formula; symmetry; system; method; cell volume per atom [Å³/atom]
Ga3AlP3As; Cm; +1.5% biaxial strain in the (001) plane; DFT-LDA; 20.7
trigonal Cs₃SbAsI₉; #156; -; TPSS; 48.2
Ag2CuGe; P3m1; at 5 GPa; DFT (PBE); 15.8
Ni2GeSi; Pmn21; -1% biaxial strain in the (001) plane; PET-OMat-S (machine-learned potential); 12.8